[Boltzmann equation in r2SCAN] Tl₂GaSn(AsO₄)₃ in P2₁3, #198, temperature: 300: average lattice thermal conductivity at 300 K from the Boltzmann transport equation with r2SCAN = 1.06 W m-1 K-1, smallest eigenvalue of the κ_L tensor at 300 K (r2SCAN-BTE) = 1.06 W m-1 K-1, anisotropy factor κ_lat(max)/κ_lat(min) at T = 300 K from the BTE with the r2SCAN meta-GGA = 1.00, mean relative phonon linewidth at 300 K (r2SCAN) = 4.8 %, relative coherence contribution to the lattice thermal conductivity at 300 K (r2SCAN) = 62 %
[r2SCAN+rVV10] CsYAgTe₃ (130) surface in Cmcm, #63: work function = 4.87 eV